Calculated properties

* a-InGaZnO (In:Ga:Zn = 3:1:2), O atom (bonded to 1 In, 1 Ga and 1 Zn; 3.43 Å from the defect) at an O vacancy with one H 4.4 Å away (charge -1; as H on metal; the missing O was bonded to 3 In; the metals nearest to the vacant site are In at 1.5 Å, In at 2.2 Å, Ga at 2.5 Å, In at 2.7 Å and In at 3.5 Å): HSE06 on r2SCAN geometries (remark: such values missed their lab check; a learned potential made the glass; it may ionize in a larger cell; metals trap two of the electrons, and in HSE06 such forms are almost never as stable as charge +1; includes a lasting rearrangement of the glass) ¹⁷O quadrupole coupling C_Q (eQV_zz/h) 3.21 MHz
* interstitial O near the interface of orthorhombic Hf0.5Zr0.5O2(100) on amorphous Al2O3, 4.1 Å into the amorphous Al2O3 from interface 1, bonded to 3 Al at charge 0, bonded to 3 Al at charge -2: HSE06 hybrid DFT (remark: one site in one model; the defect moves or rebonds away from this site; its depth differs with its charge; this method missed its lab check) effective correlation energy U_eff at charge state -1 -1.12 eV
* bare (111)-oriented copper surface, N atom (bonded to C and Mo) of intact adsorbed Mo(NtBu)2(NMe2)2, 0.67 nm⁻² coverage: r2SCAN ΔSCF on r2SCAN+rVV10 geometries (remark: not checked against measurements) initial-state part of the N 1s shift (relative to N bonded to C and Mo in gaseous Mo(NtBu)2(NMe2)2, after adding the adsorbate-free surface's work function) 2.19 eV
* tungsten carbide (WC) (P-6m2, #187), WC-type, uniaxial strain perpendicular to (10-10), lateral lattice parameters fixed: r2SCAN meta-GGA true tensile stress σ at ε = 18% 74.1 GPa, true tensile stress σ at ε = 21% 75.8 GPa, true tensile stress σ at ε = 24% 74.7 GPa, true tensile stress σ at ε = 27% 70.4 GPa